Computed values

lithium cerium arsenide (Li2CeAs2) (P-3m1, #164) / PBEsol / Eg (PBEsol, f bands excluded, Hubbard-I valence) 0.0 eV
europium cobalt rhodium nitride (Eu2CoRhN2) (Pmmm, #47) / PBEsol / Eg (PBEsol, f bands excluded, Hubbard-I valence) 0.0 eV
Li2EuBO4 (I-42m) / PBEsol / Eg (PBEsol, f bands excluded, Hubbard-I valence) 4.2 eV
USbSe (P4/nmm) / PBEsol / Eg (PBEsol, f bands excluded, Hubbard-I valence) 0.0 eV
europium magnesium hafnium oxide (Eu2MgHfO6) (R3, #146) / PBEsol / Eg (PBEsol, f bands excluded, Hubbard-I valence) 4.5 eV
barium europium bismuth oxide (Ba2EuBiO6) (P-1, #2) / PBEsol / Eg (PBEsol, f bands excluded, Hubbard-I valence) 2.1 eV